{"compound": "Ru(0001)-(2×2) with 0.25 ML of O in hcp sites", "system": "Cl atom (bonded to Si; one of 2 alike) of intact adsorbed SiMeCl3, coverage 0.99 per nm²", "method": "r2SCAN ΔSCF on r2SCAN+rVV10 geometries", "remark": "not checked against measurements; at best metastable, as a reacted form is lower; the hole is probably overscreened in this small cell; a charge-transfer final state, so the main line may lie higher", "core-level Cl 2p3/2 binding-energy shift (relative to Cl bonded to Si in gaseous SiMeCl3, after adding the adsorbate-free surface's work function) [eV]": -0.58, "final-state (screening) part of the Cl 2p3/2 shift (relative to Cl bonded to Si in gaseous SiMeCl3, after adding the adsorbate-free surface's work function) [eV]": -1.35}
{"compound": "pristine Ta(110)", "system": "Cl atom (bonded to Hf, and to Ta of the surface; one of 2 alike) of intact adsorbed HfCl4, coverage 0.81 per nm²", "method": "RPBE ΔSCF on r2SCAN+rVV10 geometries", "remark": "not checked against measurements; partly dissociated, with a bond stretched by over 18%", "Cl 2p3/2 binding energy shift relative to Cl bonded to Hf in gas-phase HfCl4 (work function of the adsorbate-free surface added) [eV]": -2.02}
{"compound": "bare Cu(100)", "system": "Cl atom (bonded to Mo) of intact adsorbed MoO2Cl2, coverage 0.99 per nm²", "method": "r2SCAN ΔSCF on r2SCAN+rVV10 geometries", "remark": "not checked against measurements; at best metastable, as a reacted form is lower; a charge-transfer final state, so the main line may lie higher", "Cl 2p3/2 binding energy shift relative to Cl bonded to Mo in gas-phase MoO2Cl2 (work function of the adsorbate-free surface added) [eV]": -3.52, "Cl 2p3/2 BE shift due to final-state effects, referenced to Cl bound to Mo in MoO2Cl2 vapor (WF of the adsorbate-free surface added to the BE) [eV]": -2.37}
{"compound": "bare, unpassivated (-111) surface of the monoclinic polymorph of HfO2", "system": "Cl atom (in C2H6ClSi; bonded to Si, and to Hf of the surface) of reacted SiMe2Cl2 (split into C2H6ClSi (on Hf and O) and Cl (on Hf)), coverage 0.76 per nm²", "method": "HSE06 ΔSCF on r2SCAN+rVV10 geometries", "remark": "not checked against measurements; other products may be lower", "core-level Cl 2p3/2 binding-energy shift (relative to Cl bonded to Si in gaseous SiMe2Cl2) [eV]": -0.54}